DFT results

Zr2N2O (space group I4/mmm) by DFT (PBEsol) (remark: doubtful) => reciprocal of the direction-averaged inverse hole effective mass 0.656 mₑ
LiAgF2 (space group Pmma) by DFT (r2SCAN) (remark: doubtful) => reciprocal of the direction-averaged inverse hole effective mass 1.808 mₑ
BaSrRhH5 (space group Imm2), uniaxial strain ∥ [100]: -1.2% by DFT (PBEsol) (remark: doubtful) => reciprocal of the direction-averaged inverse hole effective mass 1.198 mₑ
GdY3Al4O12 (space group Pm) by hybrid DFT (HSE06) => reciprocal of the direction-averaged inverse hole effective mass 0.988 mₑ, largest on-site spin moment 6.930 μB
LiSeAsS (space group Cm), under biaxial strain of -0.5% in the (100) plane by SCAN (remark: doubtful) => reciprocal of the direction-averaged inverse hole effective mass 0.098 mₑ
titanite-type CaGe2O5 (space group C2/c) by DFT (PBEsol) => reciprocal of the direction-averaged inverse hole effective mass 2.582 mₑ, 50th-percentile optical transition energy 9.475 eV
LaFCl2 (space group R3m), pressurized to 2 GPa by r2SCAN+D3(BJ) => reciprocal of the direction-averaged inverse hole effective mass 0.965 mₑ
CdBH5 (space group C2/c), -0.5% biaxial strain in the (001) plane by DFT (PBEsol) => reciprocal of the direction-averaged inverse hole effective mass 0.786 mₑ, strain energy per atom 0.197 meV/atom, mean in-plane stress σ∥ (positive = tensile) -0.201 GPa
TaVO5 (space group Pmc2_1), +4.5% (001) biaxial strain, out-of-plane dimension fixed by DFT (PBEsol) (remark: doubtful) => reciprocal of the direction-averaged inverse hole effective mass 5.603 mₑ
Al5P2AsSb2 (space group I-4m2) by DFT (PBEsol) (remark: doubtful) => reciprocal of the direction-averaged inverse hole effective mass 0.263 mₑ
PbHg2ZnS4 (space group R3m) by mBEEF => reciprocal of the direction-averaged inverse hole effective mass 0.392 mₑ
Na2Li2MgZnTe4 (space group Cm) by DFT (r2SCAN) => reciprocal of the direction-averaged inverse hole effective mass 0.581 mₑ